First-principles data

1. C$_{46}$H$_{26}$Br$_6$N$_8$O$_{12}$ (P$\bar{1}$, triclinic), 3 GPa: SOGGA mean electron mass 4.20 electron masses
2. C$_2$H$_4$N$_2$NiSe$_4$ (P2$_1$/c, monoclinic), cell parameters taken from C$_2$H$_4$N$_2$NiS$_4$: r²SCAN+rVV10 (remark: doubtful) mean electron mass 1.73 electron masses
3. LiCuZnHfS$_4$ (P222, orthorhombic), uniaxial [010] strain of -2%: TPSS mean electron mass 0.51 electron masses
4. Mg$_7$S$_5$Se$_2$ (R$\bar{3}$m, rhombohedral), -2.4% biaxial (0001) strain at constant perpendicular cell length: mBJ mean electron mass 0.37 electron masses
5. Ga$_2$SSe$_2$ (C2/m, monoclinic): AM05 (remark: doubtful: the gap is so narrow that the bands may be inverted) mean electron mass 0.40 electron masses
6. ordered Sr$_{0.75}$Ca$_{0.25}$O (Pm$\bar{3}$m, cubic): HSE mean electron mass 0.52 electron masses
7. CsMg$_3$CdP$_3$ (Pmm2, orthorhombic): GGA-PBEsol mean electron mass 0.34 electron masses
8. AgHF2 (P63/mmc): r²SCAN mean electron mass 0.57 electron masses